DFT results

Ag [Fm-3m], (111) surface, 4.8 Å film
functional: LDA
vacuum work function: 5.0 eV
measured: work function 4.6 eV (single crystal, (111) face, UPS secondary electron cutoff)

AuCd(112̄0) surface [#166], 7.5 Å thick
functional: optB88-vdW
vacuum work function: 4.6 eV

VFeB₂(0 1 0) surface [#38], 9.0 Å thick
functional: PBE
vacuum work function: 4.4 eV

B₂CTe [#160], two-dimensional (2D) nanosheet, 3 monolayers
functional: optB86b-vdW
remark: doubtful
vacuum work function: 4.4 eV

HfSeTe [Cm], sheet, 2 layers
functional: PBE+D3(BJ)
vacuum work function: 4.8 eV

Cu [Fm-3m], (111) surface, 12.4 Å film
functional: r2SCAN
vacuum work function: 4.9 eV
measured: work function 4.9 eV (single crystal, (111) face, photoemission)

C54 TiSi₂(0 1 0) surface, 10.2 Å thick
functional: PBEsol
vacuum work function: 4.7 eV
measured: TiSi2 (Fddd): work function 4 eV

Rh(0 0 1) surface [#225], 7.7 Å thick
functional: PBE
vacuum work function: 5.1 eV
measured: Rh (Fm-3m): work function 4.98 eV (thermionic emission)